Simulation summary

r2SCAN+rVV10 gives LiIrSe2 (space group P-3m1) a volume of 17.8 Å^3/atom.
r2SCAN+rVV10 gives InSn₃GeTe₅ (space group R3m) a volume of 30.0 Å^3/atom.